Simulation summary

r2SCAN meta-GGA run on antiperovskite Ti3InC (Pm-3m) finished: density = 5.92 g/cm³, energy above competing phases = -10 meV/atom, cohesive energy = 5.45 eV/atom, states at Fermi level = 0.63 per eV per atom